Simulation summary

orthorhombic HfCrB4 (hafnium chromium boride) in Pbam; r2SCAN meta-GGA; net magnetic moment: 0.21 μB per atom